Simulation summary

ωB97X-D3(BJ) run on intermediate of the gas-phase ligand exchange PtH2(CH3)Cp + AlH3 → PtH3Cp + AlH2(CH3), spin multiplicity 1, containing both the breaking and the forming bonds finished: Al-C internuclear distance for the bond formed in going from reactants to products = 2.09 Å, Mayer bond order of the Al–C bond formed in the reaction = 0.70
ωB97X-D3(BJ) run on transition state of the gas-phase ligand exchange Rh(MeCp)(chd) + Al(CH3)3 → Rh(CH3)(chd) + Al(MeCp)(CH3)2, singlet path, step 1 of 2; chd: 1,3-cyclohexadiene finished: Al-C internuclear distance for the bond formed in going from reactants to products = 2.32 Å, Mayer bond order of the Al–C bond formed in the reaction = 0.44
ωB97X-D3(BJ) run on the product complex of the gas-phase ligand exchange TaH(CH3)2Cl2 + AlH3 → TaH2(CH3)Cl2 + AlH2(CH3), singlet finished: Al-C internuclear distance for the bond formed in going from reactants to products = 1.95 Å, Mayer bond order of the Al–C bond formed in the reaction = 1.09
ωB97X-D3(BJ) run on transition state of the gas-phase ligand exchange NbH3Cp2 + AlH3 → NbH4Cp + AlH2Cp, step 1 of the 2-step singlet mechanism finished: Al-C internuclear distance for the bond formed in going from reactants to products = 2.19 Å, Mayer bond order of the Al–C bond formed in the reaction = 0.47
ωB97X-D3(BJ) run on reactant complex of the gas-phase ligand exchange MoCp2Cl2 + AlCl3 → MoCpCl3 + AlCpCl2, multiplicity: singlet (remark: spin-contaminated) finished: Al-C internuclear distance for the bond formed in going from reactants to products = 3.67 Å, Mayer bond order of the Al–C bond formed in the reaction = 0.00
ωB97X-D3(BJ) run on intermediate of the gas-phase ligand exchange MoHCp(CO)3 + AlCl3 → MoHCl(CO)3 + AlCpCl2, spin multiplicity 1, containing both the breaking and the forming bonds finished: Al-C internuclear distance for the bond formed in going from reactants to products = 2.00 Å, Mayer bond order of the Al–C bond formed in the reaction = 1.05
ωB97X-D3(BJ) run on product complex of the gas-phase ligand exchange Rh(CH2CHCH2)3 + Al(N(CH3)2)3 → Rh(CH2CHCH2)2(N(CH3)2) + Al(CH2CHCH2)(N(CH3)2)2, multiplicity: singlet finished: Al-C internuclear distance for the bond formed in going from reactants to products = 2.00 Å, Mayer bond order of the Al–C bond formed in the reaction = 1.17
ωB97X-D3(BJ) run on the reactant complex of the gas-phase ligand exchange Rh(EtCp)(cod) + AlCl3 → Rh(cod)Cl + Al(EtCp)Cl2, singlet; cod: 1,5-cyclooctadiene finished: Al-C internuclear distance for the bond formed in going from reactants to products = 2.14 Å, Mayer bond order of the Al–C bond formed in the reaction = 0.61